Sr3PbTe4 (space group P4/mmm), (110) surface, 16.4 Å film | N12-SX | theoretical bandgap 2.00 eV